Calculated properties

Task: estimate the HSE06-D3(BJ) on r2SCAN+rVV10 geometries result for a bilayer of α-In2Se3 (fourfold side up) on α-In2Se3 (fourfold side down) in AbBcA AcBbA stacking (biaxial strain of -2%, stacking sequence read from the bottom up, capital letters denote anions) (remark: not checked against measurements; a layer's own planes slip at some shifts, so it may keep its form only by symmetry; sensitive to the layer spacing, which this method didn't relax).
Answer: stacking energy with respect to AbBcA BaCcB 147.60 meV per unit cell

Task: estimate the ωB97M-V//r2SCAN+rVV10 result for HfI4 adsorbed on hydroxylated α-Al2O3(0001), with 15.3 bridging OH per nm² (coverage 0.73 per nm², intact) (remark: not checked against measurements).
Answer: binding energy to the surface (negative if bound) -3.14 eV

Q: What does PBE0-D3(BJ)/SMD//B3LYP-D4 with 12 explicit outer waters give for the ionization of aqueous C₂H₄O₂ to C₂H₃O₂⁻ and H⁺ (ligand, in any protonation state: acetate) (remark: the method's mean absolute error on like measurements is 1.6 log units)?
A: The dissociation constant (pKa, 25 °C) is 3.1.

Q: What does rev-vdW-DF2 give for gaseous Si3O3Cl6 (SMILES Cl[Si]1(Cl)O[Si](Cl)(Cl)O[Si](Cl)(Cl)O1) (from the crystal with space group P-1, 2 formula units per primitive cell)?
A: The net dipole moment is 0.00 D, the lowest harmonic frequency is 21 cm⁻¹, the average Si–Cl bond length is 2.025 Å and the average Si–O bond length is 1.640 Å.

Task: estimate the r2SCAN+rVV10 with PBEsol's Born charges and ε∞ result for N-doped rutile TiO₂ with 1 N replacing O and 1 interstitial H per 16 formula units (lowest-energy configuration found, relaxed at zero stress, space group Cm, ideal rutile axes a ≤ b, single domain, clamped, 0 K) (remark: this method missed its lab check; the rutile cell can't hold a distortion that may lower it; the cell is polar, so this may be a frozen ferroelectric's response; undoped rutile TiO2 comes out much too soft).
Answer: ΔD/(ε0 ΔE) along c between E = ±1 MV/cm 261, induced polarisation along the c axis at 1 MV/cm 22.99 μC/cm2 and dielectric energy density at an applied field of 1 MV/cm in the c direction 10.75 J/cm³

Q: What does r2SCAN-D4//ωB97X-D3(BJ) give for gaseous Ir(CO)2(NO) (name: dicarbonyl(nitrosyl)iridium) (remark: not checked against measurements)?
A: The IP_vert is 9.13 eV, the first adiabatic ionization energy is 8.73 eV, the vertical electron affinity EA_v is 2.04 eV, the EA_adiab is 2.33 eV and the E(neutral) − E(anion) at the anion's equilibrium geometry is 2.44 eV.

Q: What does transition-state theory on optB88-vdW//r2SCAN+rVV10 give for the reaction Ru(C6H6)(chd) → C12H13Ru* + H* (by C-H scission; Ru(C6H6)(chd) = (benzene)(1,3-cyclohexadiene)ruthenium) on pristine Mo(110) (A = 1.12 nm², P = 10 Pa) (remark: r2SCAN+rVV10 missed its lab check on sticking probabilities; assumes that the H is carried off; crowded by its periodic images; the adsorbed molecule has a nearly broken bond)?
A: The log10 of the site-normalised net rate (s⁻¹) at 150 °C, parallel reactions not considered is -4.6, the log10 of the site-normalised net rate (s⁻¹) at 250 °C, parallel reactions not considered is -1.3, the log10 of the site-normalised net rate (s⁻¹) at 350 °C, parallel reactions not considered is 1.0 and the log10 of the site-normalised net rate (s⁻¹) at 450 °C, parallel reactions not considered is 2.7.

Q: What does ωB97M-V/C-PCM//B3LYP-D4 give for the aqueous cleavage of the Ge-Si bond of GeH2(SiH3)-SiH3 (a cluster model of SiGe) by NH3 (3 further explicit waters, etchant at 1 mol/L, direct path with no adduct) (remark: this method missed its lab check; the change with temperature is unreliable; ωB97M-V's barriers for Ge and SiGe are far above those from measured etch rates)?
A: The log₁₀(k_TST/s⁻¹) per bond (80 °C, [etchant] = 1 M) is -15.7.

Task: estimate the r2SCAN with semicore states result for a Ga atom (bonded to 4 O at 1.83 to 1.90 Å) (the lower in coupling of 2 such) in amorphous mixed oxide of indium, gallium and zinc in the atomic proportions 2:1:1 (non-defective cell, melt-quench realization 7) (remark: such values missed their lab check; a learned potential made the glass).
Answer: ⁷¹Ga C_Q 20.2 MHz

Q: What does rev-vdW-DF2//r2SCAN+rVV10 give for the reaction Li(C2H5)* → Li vacancy + Li(C2H5)(g) at a top Li atom (originally bonded to 5 F) on LiF(100) slab (1.18 nm² supercell) (remark: not checked against measurements)?
A: The E_des(etch product) is 2.80 eV.

Q: What does PBE0-D3(BJ)//ωB97X-D3(BJ) give for Br⁻ production by DEA to gas-phase IrOBr₂ with IrOBr as the neutral fragment (remark: not checked against measurements)?
A: The thermochemical threshold at 0 K is -0.46 eV.

Task: estimate the r2SCAN with HSE06 band edges result for a Mo substitutional on Sc in ordered Sc₀.₁₂₅Al₀.₈₇₅N in Cm (ordered alloy) (remark: less sure for a partly filled d or f shell; the host's gap may be too narrow).
Answer: (+2/+1) thermodynamic transition level above the valence band edge 2.09 eV, (+2/+1) thermodynamic transition level below the conduction band edge 3.26 eV, (+1/0) thermodynamic transition level above the valence band edge 4.09 eV and (+1/0) thermodynamic transition level below the conduction band edge 1.26 eV